MoO2Cl2* → MoOCl2* + O* over Si-terminated tetragonal MoSi2(112) in the presence of 6.5 CH3 per nm² (lateral cell area: 1.24 nm²) was studied in RPBE//rev-vdW-DF2 (remark: the surface itself rearranges; the layer rearranges into a higher form than its reference, and a lower one may exist; it may split as it lands; the layer has a lower arrangement that the search missed; may include a further rebuilding of the surface), where its activation energy (Ea) relative to the adsorbed reactant state equals 0.56 eV.